monoclinic BiSb3Se6 (space group Pm, No. 6); rVV10; volume per atom: 28.7 Å³/atom